RbTlIn2I3Cl in Pm; mBEEF; calculated energy gap: 2.59 eV
La2AuZnSi2 in P-6m2; OFR2 (remark: doubtful: it includes the strain energy of another functional's geometry); formation energy per atom: -0.79 eV per atom
CoNiAl6 (11-20) surface in R3m, d_slab = 5.5 Å; DFT-PBEsol; magnetization M: 0.21 Bohr magnetons per atom
Ba2WAlO6 in Fm-3m, Ga substituting for Al, 1 in 4; MS1; DOS within ~0.4 eV of EF: 0.471 states/eV per atom